Computed values

According to DFT-PBEsol, FeNi7 (C2/m) has a net moment of 0.87 μB per atom.

At the PET-MAD-S 1.6 (machine-learned potential) level, Ru9Pt (P-6m2) (-0.5% biaxial strain in the (10-10) plane) shows a volume of 13.6 Å³ per atom.